Computed values

HISS predicts that the (001) surface plane of Mg5TiIr6 (Immm) (19.5 Å film) has a work function of 4.15 eV.
HSE06 predicts that the (110) surface of CoPtCu (P4mm) (5.7 Å film) has a work function of 4.84 eV.
PBEsol gives the (100) surface plane of Mn5Ge (Cmmm) (5.6 Å film) (remark: doubtful) a work function of 4.85 eV.
PBEsol gives the (10-10) surface plane of MgIn2As2 (P6_3/mmc) (10.5 Å film) a work function of 4.81 eV.